Computed values

## V9Te8 [No. 1]
r2SCAN meta-GGA results
maximum integrated spin magnetization within an atomic sphere: 2.09 μ_B

## C11H11CdN3O8 [P-1]
r2SCAN+rVV10 shifted to the HSE06 gap results
n(589 nm) at 46° from the a axis: 1.57
refractive index n for 589 nm light polarised at 45° to the c axis: 1.89
refractive index at 589 nm for light polarized at 34° to b: 1.93

## Co2ZnAl [P4/mmm]
r2SCAN meta-GGA results
Co 3d projected DOS at the Fermi level (states/eV per Co atom): 0.68
Zn 3d projected DOS at the Fermi level (states/eV per Zn atom): 0.025
Al 3p projected DOS at the Fermi level (states/eV per Al atom): 0.14

## K2Se2O7 [C2/c]
r2SCAN meta-GGA results
K0: 26 GPa

## Hf3Co2In3 [No. 189]
r2SCAN meta-GGA results
magnitude of the spin contribution to the cobalt magnetic moment in the presence of SOC: 1.21 μ_B

## LaMg5Ir2 [Immm]
r2SCAN meta-GGA results
absorptive part of the interband relative permittivity at 0.5 eV: 80
absorptive part of the interband relative permittivity at 0.75 eV: 57
absorptive part of the interband relative permittivity at 1 eV: 42
absorptive part of the interband relative permittivity at 1.25 eV: 26
absorptive part of the interband relative permittivity at 1.5 eV: 22
absorptive part of the interband relative permittivity at 2 eV: 14

## Sr2AgAs [No. 225]
HSE06 hybrid DFT results
calculated smallest direct band-gap energy Eg,dir: 0.54 eV
calculated Eg (with SOC): 0.25 eV

## C8H10Br3Cu2NO2 [No. 2]
HSE06 hybrid DFT results
calculated E_gap: 1.4 eV